hybrid DFT (HSE06) run on DyClF2 (P21/m) (remark: 4f levels left out) finished: calculated band gap = 6.84 eV
hybrid DFT (HSE06) run on Mg2GaPN4 (Pc) finished: calculated band gap = 4.83 eV
r2SCAN+rVV10 run on MgCdGe2P4 (I-4) finished: calculated band gap = 1.72 eV
r2SCAN+rVV10 run on InMo3S3 (P63/m) finished: calculated band gap = 0.00 eV